First-principles data

At the B3LYP-D4/C-PCM with no outer waters level, [WO2(C3H2O4)(OH)2]²⁻ in aqueous solution (distorted octahedral, singlet, ligand bound by 2 carboxyl O; ligand, in any protonation state: malonate) shows a bond length from W to the ligand's carboxyl O of 2.210 Å, a bond length from W to oxo of 1.750 Å and a bond length from W to hydroxide of 1.972 Å.

According to B3LYP-D4/C-PCM with no outer waters, [WO2(C2H3O2)(OH)3]²⁻ in aqueous solution (distorted octahedral, singlet, ligand bound by 1 carboxyl O; ligand, in any protonation state: acetate) has a bond length from W to the ligand's carboxyl O of 2.335 Å, a shortest bond length from W to oxo of 1.751 Å, a longest bond length from W to oxo of 1.772 Å, a shortest bond length from W to hydroxide of 1.958 Å and a longest bond length from W to hydroxide of 2.059 Å.